First-principles data

* YSc7 [#225], Zr_Y, 1 out of 4: TM (remark: doubtful: it includes the strain energy of another functional's geometry) ΔE_sub -0.2 eV